GFN1-xTB (tight binding) gives TiN (-3% (001) biaxial strain) an E(ε) − E(0) of 20.54 meV/atom and a mean in-plane stress σ∥ (positive = tensile) of -13.09 GPa.
PET-OMat-S (machine-learned potential) gives half-Heusler SnNiHf an enthalpy of formation of -0.6 eV/atom.
MACE-MPA-0+D3(BJ) (machine-learned potential) predicts that KScZr2O6 in Amm2 has a volume per atom of 14 Å^3/atom.
DFT-PBE gives Ag3CuCl2Br2 in R-3m (at 2 GPa) a volume per atom of 21 Å^3/atom.
DFT-PBE gives Hg4SnGeSe8 in C2 (+2.4% uniaxial strain along [010]) an E(ε) − E(0) of 1.204 meV/atom and an applied uniaxial stress (σ > 0 for tension) of 0.558 GPa.
DFT (LDA) gives TiNbBa2O6 in P4/mmm, no. 123 (-1% (110) biaxial strain) a density of states N(E) averaged over approximately EF ± 0.2 eV of 0.186 states/eV per atom, an E(ε) − E(0) of 3.116 meV/atom and a mean in-plane stress σ∥ (positive = tensile) of -3.994 GPa.
DFT-PBEsol predicts that Sn2NiCu3Ag2 in Pm, no. 6 has an enthalpy of formation of 0.0 eV/atom.
SevenNet-0 (machine-learned potential) gives ZrSn2SiO8 in P3m1 a lowest optical phonon frequency at Γ (imaginary shown as negative) of -135.4 cm^-1.